Compound	Case	Method	⟨Pd–O⟩ [Å]	⟨Pd–N⟩ [Å]	Closest intermolecular C···H contact [Å]	Shortest intermolecular d(H···H) [Å]	Closest intermolecular N···H contact [Å]	Shortest intermolecular d(Pd···Pd) [Å]
solid Pd(C11H11N2)(acac) (C11H11N2 has SMILES Cc1cc(C)c(-c2ccccn2)[n-]1)	molecular crystal, space group P21/c, 8 formula units per primitive cell	rev-vdW-DF2	2.002	2.005	2.60	2.05	2.62	3.46